First-principles data

According to r2SCAN+rVV10, SiH2(NEt2)2 adsorbed on β-Si3N4(0001) with 6.0 F and 6.0 NH per nm² (0.67 intact molecules per nm²) has a distortion energy of the surface on adsorption of 0.01 eV, an adsorbate distortion energy of 0.04 eV, an interaction energy of the strained adsorbate and surface in the distortion/interaction analysis of -0.79 eV and a non-local van der Waals contribution to the adsorption energy of -0.54 eV. At the r2SCAN+rVV10 level, NEt3 adsorbed on hydroxylated monoclinic HfO2(-111), with 2.3 terminal OH and 2.3 bridging OH per nm² (0.76 intact molecules per nm²) shows a distortion energy of the surface on adsorption of 0.32 eV, an adsorbate distortion energy of 0.34 eV, an interaction energy of the strained adsorbate and surface in the distortion/interaction analysis of -1.82 eV and a non-local van der Waals contribution to the adsorption energy of -0.59 eV. At the r2SCAN+rVV10 level, hexafluorobutadiene adsorbed on AlN(0001), with NH2 on three in four of the top Al atoms and NH3 on the rest (1.00 intact molecules per nm²) (remark: the slab has an unscreened polarization field; at best metastable, as a reacted form is lower in r2SCAN+rVV10) shows a distortion energy of the surface on adsorption of 0.01 eV, an adsorbate distortion energy of 0.06 eV, an interaction energy of the strained adsorbate and surface in the distortion/interaction analysis of -0.59 eV and a non-local van der Waals contribution to the adsorption energy of -0.35 eV. At the r2SCAN+rVV10 level, (1,5-cyclooctadiene)dimethylplatinum adsorbed on hydroxylated α-Al2O3(0001), with 15.3 bridging OH per nm² (0.73 intact molecules per nm²) shows a distortion energy of the surface on adsorption of 0.05 eV, an adsorbate distortion energy of 0.03 eV, an interaction energy of the strained adsorbate and surface in the distortion/interaction analysis of -0.97 eV and a non-local van der Waals contribution to the adsorption energy of -0.56 eV. According to r2SCAN+rVV10, Ti(OiPr)4 adsorbed on bare anatase TiO2(101) (coverage 0.52 per nm², intact) (remark: at best metastable, as a reacted form is lower in r2SCAN+rVV10) has a distortion energy of the surface on adsorption of 1.03 eV, an adsorbate distortion energy of 1.80 eV, an interaction energy of the strained adsorbate and surface in the distortion/interaction analysis of -5.47 eV and a non-local van der Waals contribution to the adsorption energy of -1.08 eV. According to r2SCAN+rVV10, Se(SiMe3)2 adsorbed on bare Cu(111) (coverage 0.67 per nm², intact) (remark: at best metastable, as a reacted form is lower in r2SCAN+rVV10) has a distortion energy of the surface on adsorption of 0.07 eV, an adsorbate distortion energy of 0.10 eV, an interaction energy of the strained adsorbate and surface in the distortion/interaction analysis of -1.40 eV and a non-local van der Waals contribution to the adsorption energy of -0.71 eV. According to r2SCAN+rVV10, adsorbed TiI₄ on bare W(110) (0.88 intact molecules per nm²) (remark: partly dissociated, with a bond stretched by over 18%; at best metastable, as a reacted form is lower in r2SCAN+rVV10) has a distortion energy of the surface on adsorption of 0.26 eV, an adsorbate distortion energy of 3.62 eV, an interaction energy of the strained adsorbate and surface in the distortion/interaction analysis of -9.92 eV, a non-local van der Waals contribution to the adsorption energy of -1.24 eV, a ΔZPE_ads of 0.01 eV and a highest harmonic vibrational frequency of the adsorbate of 283 1/cm. According to r2SCAN+rVV10, C2H4 adsorbed on Ir(111), with a quarter layer of O in fcc hollows (2×2) (coverage 0.98 per nm², intact) has a distortion energy of the surface on adsorption of 0.48 eV, an adsorbate distortion energy of 0.43 eV, an interaction energy of the strained adsorbate and surface in the distortion/interaction analysis of -2.33 eV, a non-local van der Waals contribution to the adsorption energy of -0.33 eV, a ΔZPE_ads of 0.10 eV and a highest harmonic vibrational frequency of the adsorbate of 3221 1/cm. According to r2SCAN+rVV10, O₂ on the hydroxylated (0001) surface of hexagonal La₂O₃ carrying 10.0 OH groups per nm² (0.83 intact molecules per nm²) (remark: one of several forms of this termination; the surface is metastable, as it has a lower form) has a distortion energy of the surface on adsorption of 0.00 eV, an adsorbate distortion energy of 0.00 eV, an interaction energy of the strained adsorbate and surface in the distortion/interaction analysis of -0.23 eV, a non-local van der Waals contribution to the adsorption energy of -0.13 eV, a ΔZPE_ads of 0.02 eV and a highest harmonic vibrational frequency of the adsorbate of 1564 1/cm. At the r2SCAN+rVV10 level, NEt3 adsorbed on bare RuO2(110) (0.85 intact molecules per nm²) (remark: the slab's magnetism is unchecked; the slab's magnetism is probably much exaggerated) shows a distortion energy of the surface on adsorption of 0.33 eV, an adsorbate distortion energy of 0.52 eV, an interaction energy of the strained adsorbate and surface in the distortion/interaction analysis of -2.70 eV and a non-local van der Waals contribution to the adsorption energy of -0.74 eV. According to r2SCAN+rVV10, Mo(C6H6)2 adsorbed on Co(0001), with a full layer of H in fcc hollows (coverage 1.19 per nm², intact) has a distortion energy of the surface on adsorption of 0.00 eV, an adsorbate distortion energy of 0.00 eV, an interaction energy of the strained adsorbate and surface in the distortion/interaction analysis of -0.95 eV and a non-local van der Waals contribution to the adsorption energy of -0.54 eV. According to r2SCAN+rVV10, AsH₃ adsorbate on a clean NiSi(010) substrate, space group Pnma (No. 62, standard setting), b shortest (0.89 intact molecules per nm²) (remark: the thin slab distorts; the surface is metastable, as it has a lower form; at best metastable, as a reacted form is lower in r2SCAN+rVV10) has a distortion energy of the surface on adsorption of 0.10 eV, an adsorbate distortion energy of 0.05 eV, an interaction energy of the strained adsorbate and surface in the distortion/interaction analysis of -1.14 eV, a non-local van der Waals contribution to the adsorption energy of -0.22 eV, a ΔZPE_ads of 0.06 eV and a highest harmonic vibrational frequency of the adsorbate of 2218 1/cm. According to r2SCAN+rVV10, MoCl₅ adsorbate on TiN(111) capped with a saturated NH layer in place of the next N layer (1.08 intact molecules per nm²) (remark: an idealized termination) has a distortion energy of the surface on adsorption of 0.13 eV, an adsorbate distortion energy of 0.36 eV, an interaction energy of the strained adsorbate and surface in the distortion/interaction analysis of -2.95 eV, a non-local van der Waals contribution to the adsorption energy of -0.49 eV, a ΔZPE_ads of 0.00 eV and a highest harmonic vibrational frequency of the adsorbate of 441 1/cm. According to r2SCAN+rVV10, RuCp2 adsorbed on Mo(110), with half a layer of O in threefold hollows (2×1) (0.89 intact molecules per nm²) has a distortion energy of the surface on adsorption of 0.03 eV, an adsorbate distortion energy of 0.02 eV, an interaction energy of the strained adsorbate and surface in the distortion/interaction analysis of -0.86 eV and a non-local van der Waals contribution to the adsorption energy of -0.54 eV. At the r2SCAN+rVV10 level, C₂H₄(ads) on freestanding ML-MoS₂ (0.72 intact molecules per nm²) shows a distortion energy of the surface on adsorption of 0.00 eV, an adsorbate distortion energy of 0.00 eV, an interaction energy of the strained adsorbate and surface in the distortion/interaction analysis of -0.19 eV, a non-local van der Waals contribution to the adsorption energy of -0.14 eV, a ΔZPE_ads of 0.02 eV and a highest harmonic vibrational frequency of the adsorbate of 3218 1/cm. At the r2SCAN+rVV10 level, imidazole adsorbed on amorphous Si2N2O with 1.7 NH2, 3.4 OH and 3.4 NH per nm² (0.85 intact molecules per nm²) (remark: one small patch, and a learned potential made the glass; the surface is metastable, as it has a lower form) shows a distortion energy of the surface on adsorption of 0.37 eV, an adsorbate distortion energy of 0.02 eV, an interaction energy of the strained adsorbate and surface in the distortion/interaction analysis of -1.25 eV and a non-local van der Waals contribution to the adsorption energy of -0.27 eV.